formula  case  theory  remark  oxygen-17 quadrupolar coupling C_Q [MHz]
amorphous form of InGaZnO$_4$  O atom (bonded to 1 Ga and 3 Zn; 1.80 Å from the defect) at interstitial H (charge -1; as a hydroxyl; nearest metals Zn at 2.3 Å, Ga at 2.4 Å, Zn at 2.6 Å, Ga at 2.7 Å and Zn at 2.7 Å)  HSE06 on r2SCAN geometries  such values missed their lab check; a learned potential made the glass; the structure isn't a minimum in HSE06; it may ionize in a larger cell; metals trap two of the electrons, and in HSE06 such forms are almost never as stable as charge +1; includes a lasting rearrangement of the glass  -1.58